Calculations on lead fluoride iodide in P4/nmm with r2SCAN+rVV10 yield a bulk elastic modulus of 27 GPa.
With GGA-PBEsol, we obtain for Ga2Ge2O7 in Fd-3m a mass density of 6.21 g/cc and an energy relative to competing phases of 210 meV per atom.
Calculations on Ni3Sn4 in C2/m with r²SCAN yield a magnetization M of 0.0 μB per atom.
Calculations on Rb2Mo3Tc3Sb3Se3 in Pm (non-spin-polarized) with r2SCAN+rVV10 yield an atomic volume of 25 Å³ per atom.
Calculations on tantalum tungsten chromium carbide (Ta5WCrC5) in Cm with r²SCAN yield a largest local moment of 2.31 Bohr magnetons, a μ0M of 0.00 T, a magnitude of the spin polarization at the Fermi level of 0.00 % and a lowest energy among non-FM spin configurations, referenced to FM of -5 meV per magnetic atom.
With GGA-PBEsol, we obtain for Pt4Al in P4/m a surface energy weighted by Wulff facet area fractions of 1.92 J/m2, a flatness of the Wulff construction of 1.02, a Wulff shape elongation of 1, a Wadell sphericity of the Wulff polyhedron of 0.92 and a nanoparticle formation energy (size 5 nm) of -0.314 eV per atom.
With r2SCAN+rVV10, we obtain for the (11-20) surface of PbSn2GeTe4 in R3m a surface energy γ of 0.4 J/m2.
Calculations on Nb2OsAl3 in P63/mmc with r²SCAN yield a bulk elastic modulus of 190 GPa.